Simulation summary

Zr2Ta2SiGe [Cmcm] by HSE06 -> formation energy -0.79 eV atom⁻¹
CsKAg2ZrS4 [P2] by PBEsol -> computed minimum direct band gap 2.285 eV
Ta3Ru [Fm-3m] by PBEsol -> D(E) averaged from about 0.2 eV below to about 0.2 eV above EF 0.579 states/eV per atom, ⟨vF⟩ 5.263 10⁵ m/s, shear modulus (VRH average) 93.69 GPa, Hill-averaged Young's modulus 249.3 GPa, elastic modulus C11 395.1 GPa, elastic modulus C12 170.0 GPa
2H-aluminum phosphide by PET-OMat-S (machine-learned potential) -> volume per atom 20.9 A^3/atom
Ti3Ir2NiGa2Al [Amm2] by HISS -> D(E) averaged from about 0.2 eV below to about 0.2 eV above EF 0.083 states/eV per atom
ordered Sn0.5Si0.5O2 [P63] by HSE06 (remark: doubtful: the cell and its end members may not have kept one structure) -> enthalpy of mixing ΔH_mix from the P6322 end members SiO2 and SnO2 5.085 meV atom⁻¹
Ni3ZnC [Pm-3m] by LDA (remark: without LO-TO splitting) -> highest-frequency Γ mode without LO–TO splitting 662 1/cm
W4V2CN [P-3m1] by r2SCAN -> formation energy 0.13 eV atom⁻¹